DFT results

At the HSE06 level, Bi substituting for Te (6-fold site) in AgTeO3 (P21/m) (1 in 8) (remark: doubtful: it includes the strain energy of another functional's geometry) shows a substitutional energy of 2.17 eV. According to r2SCAN, Ga substituting for Sn in LaPt3Sn (P2) (1 in 6) has a length of lattice vector a of 4.175 angstrom, a unit cell dimension b of 6.065 angstrom, a unit-cell parameter c of 4.179 angstrom, a doped-site bond distance d_avg, averaged over the 5 nearest neighbours of 2.526 angstrom and a relative change in volume per atom of -1.324 %. According to PBEsol, ordered Sc2Al0.75In0.25Se (R-3m, no. 166) has a density of states N(E) averaged over approximately EF ± 0.4 eV of 0.457 states/eV per atom. At the PBEsol level, a (100)-oriented Nb5Bi surface (Cmmm, no. 65) (6.9-Å-thick slab) shows a γ_surf of 1.94 J/m². At the HSE06 level, IrIn2 (Fm-3m, no. 225) shows a density of states N(E) averaged over approximately EF ± 0.2 eV of 0.420 states/eV per atom and an avg. Fermi velocity vF of 9.902 10⁵ m/s. According to r2SCAN, the neutral point defect Pd_Ni (site 2 of 2) in PdNi3B2 (Fmm2, no. 42) (simulation box of 36 atoms) has a density of states N(E) averaged over approximately EF ± 0.4 eV of 0.545 states/eV per atom. According to SevenNet-0 (machine-learned potential), LaTeO4F (C2/m, no. 12) has a lowest optical-branch frequency at the BZ center (negative for an imaginary mode) of 47.22 1/cm. At the r2SCAN level, the point defect Te_Ta (site 1 of 2) in 4Hb-tantalum(IV) sulfide (with 25% tellurium) shows a density of states N(E) averaged over approximately EF ± 0.4 eV of 0.473 states/eV per atom. At the HSE06 level, a (100)-oriented Rb2MgCl2Br2 surface (I4/mmm, no. 139) (7.5-Å-thick slab) shows a calculated minimum vertical band gap of 4.825 eV. At the r2SCAN level, the neutral point defect v_Ge (site 1 of 2) in SrLaIr4Ge4 (P4/mmm, no. 123) (simulation box of 30 atoms) shows a mean outward relaxation of the nearest neighbours around the defect of -0.111 angstrom and a largest host-atom relaxation distance of 0.136 angstrom. At the HSE06 level, a (010)-oriented TlGaO2 surface (Ima2, no. 46) (4.0-Å-thick slab) shows a calculated minimum vertical band gap of 3.229 eV. At the vdW-DF-C09 level, a (110)-oriented BaCoTaO5 surface (C2/c, no. 15) (10.6-Å-thick slab) (remark: doubtful: it includes the strain energy of another functional's geometry) shows a γ_surf of 0.94 J/m².